Calculated properties

Task: estimate the r2SCAN+rVV10 result for the coincidence interface of Al(111) with N-terminated TiN(111) (lattices matched 13:12 by surface cells, in-plane rotation 16.1°, TiN lattice strained to fit by -1.7% and -1.7%) (remark: the same calculation in r2SCAN missed its lab check; an idealized interface; the clean interface may be only metastable).
Answer: work of adhesion 4.43 J/m² and W_sep for adhesive failure, both faces keeping their interfacial atoms 4.82 J/m²

Q: What does DFT (PBEsol) give for the fcc Ag(111) / fcc Rh(111) junction (listed from the bottom up, matched at 13:16 surface cells, strained by up to 1.4%, each crystal's close-packed rows turned from the last one's by 14°) (remark: the same calculation in r2SCAN missed its lab check; an idealized interface)?
A: The W_ad of the Ag/Rh interface with Ag below is 2.53 J/m².